antipolar Pbca ZrO₂ (100) slab in vacuum (6 cation layers), indexed on a 10.1 × 5.3 × 5.1 Å cell, at -3% biaxial strain, bare by HSE06 on r²SCAN+rVV10 geometries (remark: this method missed its lab check; the k-mesh can miss a band edge) -> E_vac − E_VBM(bulk) averaged over both surfaces 8.77 eV
freestanding Hf₀.₅Zr₀.₅O₂ membrane with (111) faces and 3 cation layers, derived from the polar oIII polymorph (Pca2_1), polar axis c, Hf and Zr in alternate planes, with 1 × (F⁻ added on the positive face and O replaced by F on the negative face) per 45 Å² cell by r²SCAN+rVV10 (remark: the same calculation in HSE06 missed its lab check; the k-mesh can miss a band edge) -> ionisation energy from the bulk band edge (polarisation's positive face) 7.68 eV, IE from the bulk valence band edge (P⁻ face) 7.30 eV
a free-standing (001) film of 6 cation layers cut from monoclinic (P21/c) HfO2, bare by r²SCAN+rVV10 (remark: not checked against measurements; the k-mesh can miss a band edge) -> two-surface average ionization energy (IE) 7.40 eV, depth of the conduction band minimum below the vacuum level, averaged over both faces 3.22 eV, calculated band gap (counting any surface states) 4.2 eV